{"formula": "triclinic HTeTl", "sg": "P1̄", "case": "+1.6% biaxial strain in the (100) plane, other dimensions held", "xc": "r2SCAN+rVV10", "remark": "doubtful: the result may have an error that comes from the set-up or the analysis", "lowest ω_opt(Γ) (< 0 if imaginary) [1/cm]": -103.4}
{"formula": "cubic O₂W", "sg": "Fm3̄m", "case": "-0.5% biaxial strain in the (001) plane", "xc": "r2SCAN", "lowest ω_opt(Γ) (< 0 if imaginary) [1/cm]": -230.6}
{"formula": "tetragonal GeTiZr", "sg": "P4/nmm", "xc": "PET-OMat-S (machine-learned potential)", "lowest ω_opt(Γ) (< 0 if imaginary) [1/cm]": 99.76}
{"formula": "hexagonal AlC₂", "sg": "P6/mmm", "case": "on the lattice of AlB2", "xc": "HSE06", "lowest ω_opt(Γ) (< 0 if imaginary) [1/cm]": -1224}
{"formula": "CuAl2-type In2Cu", "sg": "I4/mcm", "case": "+3% shear strain between [001] and [100]", "xc": "PBEsol", "lowest ω_opt(Γ) (< 0 if imaginary) [1/cm]": 73.17}
{"formula": "rhombohedral Mg₂SeTe", "sg": "R3̄m", "case": "+1% uniaxial strain along [1-100]", "xc": "PET-OMat-S (machine-learned potential)", "lowest ω_opt(Γ) (< 0 if imaginary) [1/cm]": 67.06, "average lattice thermal conductivity at 300 K [W/(m K)]": 2.002, "phonon thermal conductivity perpendicular to the c-axis at 300 K [W/(m K)]": 1.901, "κL along the c axis at 300 K [W/(m K)]": 2.205, "direction-averaged lattice contribution to the thermal conductivity at 300 K with every element isotopically pure [W/(m K)]": 2.021}
{"formula": "In4GaAs5", "sg": "Imm2", "xc": "SevenNet-l3i5 (machine-learned potential)", "lowest ω_opt(Γ) (< 0 if imaginary) [1/cm]": 46.55}
{"formula": "rhombohedral H₂PtSr", "sg": "R3̄m", "xc": "PET-MAD-S 1.6 (machine-learned potential)", "lowest ω_opt(Γ) (< 0 if imaginary) [1/cm]": 86.77}
{"formula": "tetragonal As₄In₂MgSn", "sg": "I4̄2m", "case": "+0.5% biaxial strain in the (001) plane", "xc": "HSE06", "lowest ω_opt(Γ) (< 0 if imaginary) [1/cm]": 62.87}
{"formula": "tetragonal HfO₃Sr", "case": "+1.5% biaxial strain in the (110) plane, other dimensions held", "xc": "r2SCAN", "lowest ω_opt(Γ) (< 0 if imaginary) [1/cm]": -68.14, "average high-frequency dielectric constant": 4.078, "polarization-averaged long-wavelength refractive index": 2.019}
{"formula": "monoclinic CaS₄Sr", "sg": "P2/c", "xc": "r2SCAN", "lowest ω_opt(Γ) (< 0 if imaginary) [1/cm]": 56.88}
{"formula": "CsMg4SbBi2", "sg": "P4/mmm", "xc": "r2SCAN+D3(BJ)-ATM", "lowest ω_opt(Γ) (< 0 if imaginary) [1/cm]": 44.40}
{"formula": "trigonal Ga₃InP₃Sb", "sg": "P3m1", "case": "at 3 GPa", "xc": "PET-OMat-S (machine-learned potential)", "lowest ω_opt(Γ) (< 0 if imaginary) [1/cm]": 27.28}
{"formula": "CsVS2", "sg": "C2/c", "case": "-3% uniaxial strain along [010]", "xc": "PBEsol", "lowest ω_opt(Γ) (< 0 if imaginary) [1/cm]": 44.99}
{"formula": "rhombohedral As₂AuK₄Rb", "sg": "R3̄m", "case": "on the lattice of RbK4AuSb2", "xc": "r2SCAN", "lowest ω_opt(Γ) (< 0 if imaginary) [1/cm]": 23.08}
{"formula": "tetragonal AuMg₃Pt₂", "sg": "P4/mmm", "xc": "PBEsol", "lowest ω_opt(Γ) (< 0 if imaginary) [1/cm]": 61.84}
{"formula": "InAl3P2Sb2", "sg": "Cm", "case": "+2% biaxial strain in the (001) plane", "xc": "r2SCAN", "lowest ω_opt(Γ) (< 0 if imaginary) [1/cm]": 59.00}
{"formula": "orthorhombic Pt₂YZn₃", "sg": "Imm2", "xc": "MACE-MPA-0 (machine-learned potential)", "lowest ω_opt(Γ) (< 0 if imaginary) [1/cm]": 56.42}
{"formula": "Al2Ti4O11", "sg": "P-1", "xc": "r2SCAN+D3(BJ)", "lowest ω_opt(Γ) (< 0 if imaginary) [1/cm]": 79.20, "average high-frequency dielectric constant": 3.770, "polarization-averaged long-wavelength refractive index": 1.942}
{"formula": "GaO", "sg": "Imm2", "case": "+1% uniaxial strain along [010]", "xc": "PBEsol", "lowest ω_opt(Γ) (< 0 if imaginary) [1/cm]": 130.6, "average high-frequency dielectric constant": 4.587, "polarization-averaged long-wavelength refractive index": 2.142}
{"formula": "rhombohedral BrPSe", "sg": "R3m", "xc": "HSE06+D3(BJ)", "lowest ω_opt(Γ) (< 0 if imaginary) [1/cm]": 91.59}
{"formula": "hexagonal CuGe₂La₂Pd", "sg": "P6̄m2", "case": "+2.4% uniaxial strain along [1-100]", "xc": "r2SCAN", "lowest ω_opt(Γ) (< 0 if imaginary) [1/cm]": 36.11}
{"formula": "trigonal Ca₂N₂Sr", "sg": "P3̄m1", "xc": "PET-OMat-S+D3(BJ) (machine-learned potential)", "lowest ω_opt(Γ) (< 0 if imaginary) [1/cm]": 92.38, "average lattice thermal conductivity at 300 K [W/(m K)]": 4.299, "phonon thermal conductivity perpendicular to the c-axis at 300 K [W/(m K)]": 4.464, "κL along the c axis at 300 K [W/(m K)]": 3.970, "direction-averaged lattice contribution to the thermal conductivity at 300 K with every element isotopically pure [W/(m K)]": 4.315}
{"formula": "tetragonal Ag₂AlCu", "sg": "I4/mmm", "xc": "optB88-vdW", "lowest ω_opt(Γ) (< 0 if imaginary) [1/cm]": 71.48}
{"formula": "trigonal Mo₂NiRu₃", "sg": "P3m1", "case": "+1.5% shear strain between [11-20] and [1-100]", "xc": "r2SCAN", "lowest ω_opt(Γ) (< 0 if imaginary) [1/cm]": 62.78}
{"formula": "tetragonal Al₂AuTi", "sg": "P4/mmm", "xc": "vdW-DF-cx", "lowest ω_opt(Γ) (< 0 if imaginary) [1/cm]": 131.8}
{"formula": "orthorhombic Pb₃SeTe₂", "sg": "Immm", "xc": "PBEsol", "lowest ω_opt(Γ) (< 0 if imaginary) [1/cm]": -29.89}
{"formula": "rhombohedral Ba₂BiO₆Sc", "sg": "R3̄", "case": "-2% biaxial strain in the (0001) plane", "xc": "SevenNet-0 (machine-learned potential)", "lowest ω_opt(Γ) (< 0 if imaginary) [1/cm]": -48.65}
{"formula": "monoclinic AgKO₂Tl₂", "sg": "Cm", "xc": "MACE-MPA-0 (machine-learned potential)", "lowest ω_opt(Γ) (< 0 if imaginary) [1/cm]": 27.09}
{"formula": "tetragonal Al₂Co₃Nb", "sg": "P4/mmm", "xc": "HSEsol", "lowest ω_opt(Γ) (< 0 if imaginary) [1/cm]": 143.5}
{"formula": "monoclinic AlCl₆Rh", "sg": "C2", "xc": "rVV10", "lowest ω_opt(Γ) (< 0 if imaginary) [1/cm]": 115.1}
{"formula": "cubic Fr₂H₆Pd", "sg": "Fm3̄m", "case": "at 1 GPa", "xc": "r2SCAN", "lowest ω_opt(Γ) (< 0 if imaginary) [1/cm]": 48.82, "average high-frequency dielectric constant": 2.877, "polarization-averaged long-wavelength refractive index": 1.696, "optical anisotropy Δn (ne − no)": 0.000}